Simulation summary

vacant arsenic site near the boundary between the Al2O3 overlayer and indium-terminated InAs(001), 5.1 Å into the InAs from interface 1, the upper cation-terminated (001) face of InAs against Al2O3, at a site bonded to 4 In by HSE06 (remark: one site in one model; one charge is only metastable; this method missed its lab check) -> defect transition level above the valence band of InAs for charge +1 → 0, without lattice relaxation after the transition 1.10 eV, Franck-Condon shift in the final state of the +1 → 0 charge transition 0.35 eV, defect transition level above the valence band of InAs for charge 0 → +1, without lattice relaxation after the transition 0.31 eV, Franck-Condon shift in the final state of the 0 → +1 charge transition 0.44 eV, mass-weighted distortion ΔQ (+1/0) 8.9 amu^½ Å